{"compound": "YbLaH2O4", "space_group": "Pm, No. 6", "method": "r2SCAN", "volume per atom [Å³ per atom]": 11.7}
{"compound": "Ti3S4Te2", "space_group": "P-3m1", "system": "-2.25% biaxial strain in the (0001) plane", "method": "r2SCAN+D3(BJ)", "volume per atom [Å³ per atom]": 20.9}
{"compound": "Al2Ga3P4Sb", "space_group": "Cm, No. 8", "method": "r2SCAN", "volume per atom [Å³ per atom]": 21.9}
{"compound": "SnPb2SrTe3S", "space_group": "Pm, No. 6", "system": "-2% uniaxial strain along [100]", "method": "PBEsol", "volume per atom [Å³ per atom]": 31.9}
{"compound": "Co6MnTi", "space_group": "P4/mmm, No. 123", "system": "+0.5% biaxial strain in the (001) plane", "method": "PET-OMat-S (machine-learned potential)", "volume per atom [Å³ per atom]": 10.8}
{"compound": "Sn5S2SeTe2", "space_group": "R-3m, No. 166", "method": "PBEsol", "volume per atom [Å³ per atom]": 27.0}
{"compound": "Nb3Ru5Ir4", "space_group": "Pmmm", "method": "optB86b-vdW", "volume per atom [Å³ per atom]": 14.7}
{"compound": "PtRh3Ca2", "space_group": "R-3m, No. 166", "system": "at 2.5 GPa", "method": "PET-OMat-S (machine-learned potential)", "volume per atom [Å³ per atom]": 17.9}
{"compound": "Pd12Pt3Fe", "space_group": "P4/mmm, No. 123", "method": "EAM (force field)", "volume per atom [Å³ per atom]": 14.5}
{"compound": "Ga3PdNi2Mg3", "space_group": "P-6, No. 174", "method": "r2SCAN", "volume per atom [Å³ per atom]": 14.9}
{"compound": "MnMoVGe", "space_group": "F-43m, No. 216", "method": "r2SCAN", "remark": "not the ground state; doubtful", "volume per atom [Å³ per atom]": 13.8}
{"compound": "RhRbS2", "space_group": "R3m, No. 160", "method": "PBEsol", "volume per atom [Å³ per atom]": 20.5}